With DFT-HSE06, we obtain for a sheet of BeCl$_{6}$SbTl (P3) (2 layers) (remark: doubtful) an electron affinity of 1.42 eV.

Calculations on the (1 1 0) surface plane of CsCl-type BeCu (3.8 Å film) with DFT-HSE06 (remark: doubtful: it includes the strain energy of another functional's geometry) yield a surface energy of 1.77 J/m².

Calculations on the (0 1 0) surface plane of SeTe$_{2}$Zn$_{3}$ (Cc) (6.3 Å film) with DFT-HSE06 yield an ionization potential of 5.78 eV.

With DFT (LDA), we obtain for a (110) film of As$_{2}$GaIn (about 8 Å thick, with Sb for the outermost As) an electron affinity of 3.99 eV.

Calculations on Pt substituting for Co (next to 8 Si) in VCo3Si5 (I-4m2) (1 in 12) with DFT-HSE06 yield a density of states within about 0.4 eV of the Fermi level of 0.233 states/eV per atom.

With DFT-PBEsol, we obtain for a sheet of Hf3SSe2Te3 a work function of 4.81 eV.

With PET-OMat-S (machine-learned potential), we obtain for Li at the In position (Li$_{\mathrm{In}}$) in TiAl3-type InPd$_{3}$ (I4/mmm) (1 in 8) a substitution energy of 0.93 eV.

With revTPSS, we obtain for the (1 0 0) surface plane of O$_{3}$PbSn (C2/m) (18.8 Å film) a share of 589 nm light that the free film absorbs of 0.017 % and a share of 193 nm light that the free film absorbs of 23.69 %.

With DFT-PBEsol, we obtain for the (1 0 0) surface plane of Bi$_{2}$U (P4/nmm) (4.4 Å film) (remark: not the ground state; doubtful) a density of states within about 0.2 eV of the Fermi level of 2.655 states/eV per atom.

Calculations on Ge$_{2}$Nb$_{2}$Ta (P4/mbm) with MS0 yield a density of states within about 0.4 eV of the Fermi level of 0.521 states/eV per atom.

Calculations on the (11-20) surface plane of K$_{5}$P$_{2}$Rb (P3m1) (5.7 Å film) with vdW-DF-cx (remark: doubtful: it includes the strain energy of another functional's geometry) yield a surface energy of 0.30 J/m².

With PBEsol+DMFT, we obtain for MnO2 (Pnnm) a largest lasting moment of a d shell in the paramagnet of 2.882 μB and a largest instantaneous moment of a d shell of 3.088 μB.